Computed values

[r²SCAN] ordered Hf₀.₅Zr₀.₅As₀.₅P₀.₅ (R3m): density of states within about 0.4 eV of the Fermi energy = 0.198 states/eV per atom
[LDA] CoO₈Rh₃ (R3̄m): density of states within about 0.4 eV of the Fermi energy = 0.870 states/eV per atom, spin polarisation near the Fermi level = -7.18 %, largest atomic spin magnetic moment = 0.426 Bohr magnetons
[optPBE-vdW] Nb₂Ta₂V (P1̄): density of states within about 0.4 eV of the Fermi energy = 1.477 states/eV per atom
[WC] Ta2NbRu6Pt3 (C2/m), at 8 GPa: density of states within about 0.4 eV of the Fermi energy = 0.715 states/eV per atom
[r2SCAN+rVV10] CdFeSn (P4/nmm): density of states within about 0.4 eV of the Fermi energy = 0.536 states/eV per atom, frequency of the highest optical mode at Γ in the computed cell = 213.4 cm-1, largest atomic spin magnetic moment = 2.879 Bohr magnetons
[PBEsol] Ba3SrBe2As4 (Cm): density of states within about 0.4 eV of the Fermi energy = 0.140 states/eV per atom, frequency of the highest optical mode at Γ in the computed cell = 508.2 cm-1, mixing energy relative to Sr₂BeAs₂ and Ba₂BeAs₂ in the Cmc21 structure = 7.133 meV/atom
[AM05] AlPt₂Sc₃ (Immm): density of states within about 0.4 eV of the Fermi energy = 0.636 states/eV per atom
[WC] Ti3CrN4 (Pm-3m): density of states within about 0.4 eV of the Fermi energy = 0.419 states/eV per atom, spin polarisation near the Fermi level = -1.03 %, largest atomic spin magnetic moment = 2.151 Bohr magnetons
[r2SCAN-L] Ca8CoPt (Fm-3m): density of states within about 0.4 eV of the Fermi energy = 0.750 states/eV per atom
[PBEsol] La₂NNi₂O₃ (Fmmm): density of states within about 0.4 eV of the Fermi energy = 0.538 states/eV per atom, spin polarisation near the Fermi level = -8.11 %, modulus of rigidity (Hill average) = 84.27 GPa, Hill-averaged Young's modulus = 217.0 GPa, frequency of the highest optical mode at Γ in the computed cell = 673.5 cm-1, largest atomic spin magnetic moment = 0.176 Bohr magnetons
[PBEsol] B₄Co₄Mn₃Ni (Amm2): density of states within about 0.4 eV of the Fermi energy = 0.860 states/eV per atom, spin polarisation near the Fermi level = -16.31 %, frequency of the highest optical mode at Γ in the computed cell = 582.0 cm-1, largest atomic spin magnetic moment = 1.765 Bohr magnetons, mixing energy relative to CoNiB and CoMnB in the Fmmm structure = 14.64 meV/atom
[HSE06] LaNNiO (Pmmm): density of states within about 0.4 eV of the Fermi energy = 0.117 states/eV per atom, frequency of the highest optical mode at Γ in the computed cell = 702.3 cm-1, mixing energy relative to LaNiO₂ and LaNiN₂ in the P4/mmm structure = -50.76 meV/atom
[LDA (VWN)] Ag₂BiCs (Pmmn): density of states within about 0.4 eV of the Fermi energy = 0.147 states/eV per atom
[AM05] FeIr3 (P4/mmm), +3.6% biaxial strain in the (110) plane: density of states within about 0.4 eV of the Fermi energy = 1.149 states/eV per atom, largest atomic spin magnetic moment = 2.591 Bohr magnetons
[LDA] AlPdSn (F4̄3m): density of states within about 0.4 eV of the Fermi energy = 0.324 states/eV per atom
[r2SCAN+rVV10+SOC] HfPt₄Se₉Te (P3m1): density of states within about 0.4 eV of the Fermi energy = 0.217 states/eV per atom
[SCAN] Sr2LaAl9 (R-3m), on the lattice of Ca2LaAl9: density of states within about 0.4 eV of the Fermi energy = 0.422 states/eV per atom
[HSE06] CoFeScZr (P4mm): density of states within about 0.4 eV of the Fermi energy = 0.245 states/eV per atom, frequency of the highest optical mode at Γ in the computed cell = 318.6 cm-1
[LAK] CoSn2 (Fm-3m): density of states within about 0.4 eV of the Fermi energy = 0.502 states/eV per atom
[r²SCAN] ordered ZrNbSi₀.₂₅Ge₀.₇₅ (I4mm): density of states within about 0.4 eV of the Fermi energy = 0.454 states/eV per atom
[HSE06] HfMoS₈Sn₂ (C2/m), at p = 0.5 GPa: density of states within about 0.4 eV of the Fermi energy = 0.219 states/eV per atom
[AM05] NbPtRu₂ (C2/m): density of states within about 0.4 eV of the Fermi energy = 0.758 states/eV per atom
[rev-vdW-DF2] PdPt2Cu (P4/mmm) (remark: doubtful): density of states within about 0.4 eV of the Fermi energy = 0.950 states/eV per atom
[PBEsol] Ti2AgAl3 (P2/m): density of states within about 0.4 eV of the Fermi energy = 0.522 states/eV per atom